Calculated properties

We ran DFT-r2SCAN on GaAu6La2 [P-3m1, no. 164] and found that its size of the Au NMR quadrupolar coupling CQ is 120 MHz and its frequency of the uppermost Au NQR line is 63.5 MHz.